DFT results

- hydroxylated α-Al$_{2}$O$_{3}$ (0001) with a bridging OH density of 15.3 nm⁻², reaction O-H* + Si(OMe)4 → O-Si(OMe)3* + MeOH (first ligand exchange), periodic cell with a 1.37 nm² cross section: transition-state theory on rev-vdW-DF2//r²SCAN+rVV10 (remark: r2SCAN+rVV10 missed its lab check on barriers) log10 of the rate constant of crossing the barrier in s⁻¹ (from the adsorbed state, 100 °C) 6.1, log10 of the rate constant of crossing the barrier in s⁻¹ (from the adsorbed state, 200 °C) 7.4, log10 of the rate constant of crossing the barrier in s⁻¹ (from the adsorbed state, 300 °C) 8.3, log10 of the rate constant of crossing the barrier in s⁻¹ (from the adsorbed state, 400 °C) 8.9